Calculated properties

When grain-boundary Ru in bcc W, S3 (112)[1-10] symmetric tilt boundary (most stable solute configuration, Γ = 1/0.74 atoms/nm²) is calculated with DFT-r2SCAN, the d_min(Ru-W) at the Ru solute is 2.69 Å, the QTAIM charge of the Ru solute is -0.76 e and the Voronoi atomic volume of segregated Ru is 16.0 Å3.